Simulation summary

Task: estimate the HSE06 result for As at an interstitial site (Asᵢ) in antiferroelectric lead zirconium oxide (remark: a lower state may be missing; the host's gap is unsure; this method missed its lab check).
Answer: (+3/+2) charge transition level above the VBM 2.25 eV, (+3/+2) charge transition level below the CBM 1.67 eV, (+2/−1) charge transition level above the VBM 2.44 eV, (+2/−1) charge transition level below the CBM 1.49 eV, (−1/−3) charge transition level above the VBM 2.85 eV and (−1/−3) charge transition level below the CBM 1.07 eV

Task: estimate the HSE06 result for a Zn dopant on a Zr site (ZnZr) in monoclinic zirconium oxide (P2₁/c) (spin state with total moment 0 μB for defect charge 0 and 1 μB for defect charge -1) (remark: one charge is never the lowest (negative U); one vibration describes it poorly; the host also self-traps holes; such barriers missed their lab check, and real ones can be far lower).
Answer: height of the crossing point above the initial-state minimum in the configuration coordinate diagram, hole capture at q = -1 0.25 eV

Q: What does DD-PBE0 on r2SCAN geometries give for an extra Zn atom in amorphous MgSiO3 (mean over cells' lowest sites) (remark: not checked against measurements; a learned potential made the glass)?
A: The (+2/0) charge transition level above the VBM is 5.27 eV.

Task: estimate the HISS result for a pair made of substitutional B and substitutional S (BGe–SGe) in α-germanium (spin state with total moment 0 μB for defect charge +1 and 1 μB for defect charge 0) (remark: such barriers missed their lab check, and real ones can be far lower).
Answer: height of the crossing point above the initial-state minimum in the configuration coordinate diagram, hole capture at q = 0 0.06 eV and Marcus activation energy for hole capture by the defect in charge state 0 0.06 eV